Computed values

| Formula | Space group | Functional | Result |
|---|---|---|---|
| RbNa<sub>3</sub>WO<sub>5</sub> | C2/m, No. 12 | r2SCAN | electrons per atom (filled shells, Rb 4p) 6.0; band centre from the valence band top (filled shells, Rb 4p) -9.26 eV; electrons per atom (filled shells, W 5d) 3.2; band centre from the valence band top (filled shells, W 5d) -3.79 eV; electrons per atom (filled shells, O 2p) 5.0; band centre from the valence band top (filled shells, O 2p) -1.88 eV |
| C<sub>7</sub>H<sub>4</sub>INO<sub>4</sub> | P2<sub>1</sub>/c, No. 14 | r²SCAN+rVV10 | field gradient Vzz (N) -2.28 ×10²¹ V/m²; field gradient's asymmetry (N) 0.27; quadrupole coupling size (N) 1.13 MHz; highest NQR line (N) 0.921 MHz; field gradient Vzz (I) 120 ×10²¹ V/m²; field gradient's asymmetry (I) 0.12 |
| MgZn<sub>12</sub> | I4/mmm, No. 139 | r2SCAN | width of hyperbolic range 0.00 eV; mean interband ε2 from 800 to 2500 nm 87 |
| RhPd<sub>2</sub>Ag | R-3m, No. 166 | r2SCAN | field gradient Vzz (Rh) 0.62 ×10²¹ V/m²; field gradient's asymmetry (Rh) 0.00; field gradient Vzz (Pd) 1.27 ×10²¹ V/m²; field gradient's asymmetry (Pd) 0.00; quadrupole coupling size (Pd) 20.3 MHz; highest NQR line (Pd) 6.10 MHz |
| V<sub>4</sub>CrFe | C2/m, No. 12 | r2SCAN | elastic constant (C11) 282 GPa; elastic constant (C12) 59.2 GPa; elastic constant (C13) 76.3 GPa; elastic constant (C22) 281 GPa; elastic constant (C23) 56.7 GPa; elastic constant (C33) 291 GPa |
| Sr<sub>2</sub>BiTe | Cmcm, No. 63 | r²SCAN+rVV10 | states at Fermi level with spin-orbit coupling 0.25 per eV per atom |
| Cs<sub>2</sub>Li<sub>2</sub>HfTe<sub>4</sub> | C222, No. 21 | r²SCAN+rVV10 shifted to the HSE06 gap | refractive index at long wavelengths 2.23; electronic permittivity 4.96; refractive index at 589 nm 2.40; birefringence at long wavelengths 0.009; birefringence at 589 nm 0.023; onset of direct absorption at 1 per μm 3.09 eV |
| Sr<sub>5</sub>Ga<sub>4</sub> | C2/m, No. 12 | r2SCAN | resistivity times mean free path along worst axis 63.2 ×10⁻¹⁶ Ω m² |
| sodium zinc phosphate (NaZnPO<sub>4</sub>) | P2<sub>1</sub>/c, No. 14 | r2SCAN | elastic constant (C11) 77.9 GPa; elastic constant (C12) 34.1 GPa; elastic constant (C13) 43.8 GPa; elastic constant (C22) 64.4 GPa; elastic constant (C23) 44.4 GPa; elastic constant (C33) 97.2 GPa |
| TlYSe<sub>2</sub> | P6<sub>3</sub>/mmc, No. 194 | r²SCAN+rVV10 | mean Bader basin volume (Tl) 30.7 Å³; mean Bader basin volume (Y) 15.2 Å³; mean Bader basin volume (Se) 34.1 Å³ |
| Zr<sub>6</sub>Ga<sub>2</sub>B | P-62m, No. 189 | r2SCAN | reflectance (450 nm) 46 %; reflectance (550 nm) 50 %; reflectance (633 nm) 57 %; reflectance (650 nm) 58 % |
| LaRu<sub>4</sub>P<sub>4</sub> | P4/mmm, No. 123 | r2SCAN | interband ε2 (3 eV) 12; interband ε2 (5 eV) 7.9 |
| Li<sub>4</sub>RhIn | P2<sub>1</sub>/m, No. 11 | r2SCAN | field gradient Vzz (Rh) -6.30 ×10²¹ V/m²; field gradient's asymmetry (Rh) 0.09; field gradient Vzz (In) -25.8 ×10²¹ V/m²; field gradient's asymmetry (In) 0.05; quadrupole coupling size (In) 481 MHz; highest NQR line (In) 80.2 MHz |
| C10H8N4O2 | P-1 | r²SCAN+rVV10 shifted to the HSE06 gap | refractive index at 589 nm (at 30° from c) 1.66; refractive index at 589 nm (at 28° from b) 2.01; refractive index at 589 nm (at 49° from a) 2.37 |
| NbFe<sub>4</sub>Cu | F-43m, No. 216 | r2SCAN | bulk modulus 120 GPa |
| Fe<sub>4</sub>SnSb<sub>12</sub> | Im-3, No. 204 | r2SCAN | magnetic moment 0.00 μB/atom |